First-principles data

## PtNi2Cu5 (space group Pbam), Co substituting for Ni, 1 in 8
SevenNet-0 (machine-learned potential) results
energy of substitution: 0.39 eV